First-principles data

ScRuAl (Pnma, orthorhombic) by r2SCAN meta-GGA => L* (CIELAB colour) 80, a* coordinate in CIELAB color space 0.00, b* coordinate in CIELAB colour space -4, chroma (C*ab) 4
C₁₀H₈CdCl₂I₂N₂ (P2₁/c, monoclinic) by r2SCAN+rVV10 => shear modulus μ 3.6 GPa, Young's modulus (Y) 9.6 GPa, Poisson's ratio (μ) 0.35, density 2.66 g/cm^3, modulus of hydrostatic compression 8.9 GPa, universal anisotropy 13
SnGeSe₃ (P2₁/c, monoclinic) by r2SCAN+rVV10 shifted to the HSE06 gap => refractive index at 589 nm for light polarized at 7° to a 3.61, b-axis refractive index at 589 nm 3.63, n(589 nm) nearly ⊥ ab 3.83
KYTe₂ (R3̄m, rhombohedral) by r2SCAN shifted to the HSE06 gap + spin-orbit coupling => theoretical absorption onset relative to the band gap 1.04 eV, optical absorption edge at 10 μm⁻¹ (direct transitions only) 2.88 eV, direct absorption coefficient at 589 nm 0.00 per μm, ideal solar conversion efficiency of a 0.5 micron thick PV cell without phonon-assisted absorption 4.4 %
Y3Sc (Imm2) by r2SCAN meta-GGA => C11 84.8 GPa, C12 17.0 GPa, C13 32.5 GPa, C22 84.0 GPa, C23 18.9 GPa, C33 84.7 GPa
Li3BiMnO6 (C2) by r2SCAN+U => electron effective mass along b 0.78 m0, effective mass of electrons normal to the (100) plane 1.0 m0, electron effective mass along c 3.1 m0
MoNi4Rh (F-43m) by r2SCAN meta-GGA => magnetic ordering temperature in the mean-field approximation 182 K, Weiss temperature 182 K
LaY₅Ag₆ (Cmmm, orthorhombic) by r2SCAN meta-GGA => electron occupation of the 5d subshell per lanthanum atom 2.5, band center ε_5d − EF of occupied La states -1.84 eV, electron occupation of the 4f subshell per lanthanum atom 0.2, band center ε_4f − EF of occupied La states -1.65 eV, electron occupation of the 4d subshell per yttrium atom 2.1, band center ε_4d − EF of occupied Y states -1.87 eV
CrNi8 (I4/mmm) by r2SCAN meta-GGA => magnetic moment at the Cr site 2.40 μ_B
ZrRhPdAl (F4̄3m, cubic) by r2SCAN meta-GGA => reflectance at 450 nm 42 %, reflectance at 550 nm 39 %, reflectance at 633 nm 38 %, reflectance at 650 nm 39 %
Cs(NH₃)OH (P2₁/c, monoclinic) by r2SCAN+rVV10 => mh at 3° to the (100) plane normal 12 m0, effective hole mass parallel to b 21 m0, mh* (3° from c) 31 m0
Sr3Ir2Sb4 (C2/m) by r2SCAN+rVV10 => optical absorption per unit volume of a small spherical particle in water between 400 and 700 nm 18 μm²/μm³, optical absorption per unit volume of a small spherical particle in water between 700 and 1350 nm 6.1 μm²/μm³
CaW(PO₄)₂ (C2/m, monoclinic) by r2SCAN+U => average QTAIM charge of Ca 1.70 e, average QTAIM charge of W 2.63 e, average QTAIM charge of P 3.88 e, average QTAIM charge of O -1.51 e
Sr₂Au₃In₄Ga (P4̄m2, tetragonal) by r2SCAN meta-GGA => free-carrier plasma energy without interband screening 5.23 eV, smallest principal value of unscreened ħω_p 4.08 eV, lowest bulk plasmon energy 10.79 eV, quasi-static Q_LSPR (−ε1/ε2) at 633 nm 0.92, αs (opaque sample) 33 %, VLT (10 nm film) 34 %
La4IrTe3 (Cmmm) by r2SCAN+rVV10 => La 5d PDOS at EF (states/eV/La atom) 1.10, La 4f PDOS at EF (states/eV/La atom) 0.10, Ir 5d PDOS at EF (states/eV/Ir atom) 0.19, Te 5s PDOS at EF (states/eV/Te atom) 0.008, Te 5p PDOS at EF (states/eV/Te atom) 0.099
Sr₃Fe₂PtO₉ (P3̄m1, trigonal) by r2SCAN+U (remark: metallic, and in good metals electrons carry most of the heat) => Pugh's ductility index (B/G) 2.00, longitudinal wave velocity 6.31 km/s, shear sound velocity 3.46 km/s, average speed of sound 3.85 km/s, Debye temperature 502 K, minimum lattice thermal conductivity 1.4 W/m·K
LiAcNbN3 (C2/c) by r2SCAN shifted to the HSE06 gap => theoretical absorption onset relative to the band gap 0.59 eV, optical absorption edge at 10 μm⁻¹ (direct transitions only) 2.76 eV, direct absorption coefficient at 589 nm 0.00 per μm, ideal solar conversion efficiency of a 0.5 micron thick PV cell without phonon-assisted absorption 11.7 %
Rb₂SnSe₂S (P1̄, triclinic), 119Sn Mössbauer effect by r2SCAN+rVV10 => δIS (Sn, rel. to CaSnO₃ or SnO₂) 1.42 mm/s, Mössbauer quadrupole splitting of tin 1.19 mm/s, zz component of the Sn electric-field-gradient tensor in its principal axis system -12.5 ×10²¹ V/m², asymmetry parameter η of the Sn EFG tensor 0.96
AgTa₂O₆ (P4/mmm, tetragonal) by r2SCAN meta-GGA => g(EF) 0.51 per eV per atom
Hf₂NiAs₂ (P6₃/mmc, hexagonal) by r2SCAN meta-GGA => imaginary part of the dielectric constant due to interband transitions at 0.5 eV 54, imaginary part of the dielectric constant due to interband transitions at 0.75 eV 48, imaginary part of the dielectric constant due to interband transitions at 1 eV 36, imaginary part of the dielectric constant due to interband transitions at 1.25 eV 30, imaginary part of the dielectric constant due to interband transitions at 1.5 eV 26, imaginary part of the dielectric constant due to interband transitions at 2 eV 25
La₄Pd₁₂Au (Im3̄m, cubic) by r2SCAN meta-GGA => zz component of the La electric-field-gradient tensor in its principal axis system -0.95 ×10²¹ V/m², asymmetry parameter η of the La EFG tensor 0.00, absolute value of eQV_zz/h at the lanthanum nucleus 4.73 MHz, highest-frequency La NQR line 1.01 MHz, zz component of the Au electric-field-gradient tensor in its principal axis system 0.00 ×10²¹ V/m²
Ta₄Au₂CN (P3̄m1, trigonal) by r2SCAN meta-GGA => N(EF) including spin-orbit coupling 0.43 per eV per atom
Bi₃B₇O₁₂ (P1̄, triclinic) by r2SCAN meta-GGA => electron occupation of the 2p subshell per oxygen atom 4.8, barycentre of the filled part of the O 2p band referenced to the valence band edge Ev -5.75 eV
CaZn2F6 (P-31m) by r2SCAN meta-GGA => shear modulus μ 31.6 GPa, Young's modulus (Y) 84.3 GPa, Poisson's ratio (μ) 0.33, density 4.06 g/cm^3, modulus of hydrostatic compression 82.0 GPa, universal anisotropy 0.95